Calculated properties

ZnCo2O4 (space group Fd-3m), (100) surface, no spin by DFT-r2SCAN (remark: may be polar) → surface energy per unit area 2.21 J/m^2
TlVCl6 (space group C2/c), (1 1 -1) surface plane by r2SCAN+rVV10 → surface energy per unit area 0.18 J/m^2
Y5Ge6 (space group Cmmm), (1 5 1) surface plane by DFT-r2SCAN → work function φ 3.68 eV
LaY2GaTe6 (space group Cmc2_1) by a learned potential, on a structure that the potential relaxed and DFT didn't → volume after relaxation with a machine-learning interatomic potential instead of DFT 32.58 A^3/atom, formation energy from a machine-learning potential on its own relaxed structure without DFT relaxation -1.351 eV atom⁻¹, MLIP energy above competing phases (MLIP-relaxed structure, no DFT relaxation) 58 meV per atom
Ti6Si2B (space group P-62m) by DFT-r2SCAN → r2SCAN resistivity of a square wire of width 8 nm at 300 K 18.8 μΩ·cm
NaScTi2O6 (space group R3) by PBE0 → atomic volume 13.2 A^3/atom
CsSn3Sb3 (space group Pnma) by DFT-HSE06 → ΔH_f -0.22 eV atom⁻¹
ordered HgAs1.5P0.5 (space group P2_1) by DFT-r2SCAN → ΔH_f 0.03 eV atom⁻¹
Re6IrB3 (space group P6_3mc) by DFT-r2SCAN → compression modulus 383 GPa
In2GaAlSiTe4 (space group P1) by r2SCAN+rVV10 → magnetic moment per atom 0.00 μB per atom
AlMo3O8 (space group P-1), (0 0 1) surface plane by DFT-r2SCAN → surface energy per unit area 1.21 J/m^2
Cd2Ge2AsP3 (space group C2) by DFT-HSE06 → calculated band gap E_g 1.35 eV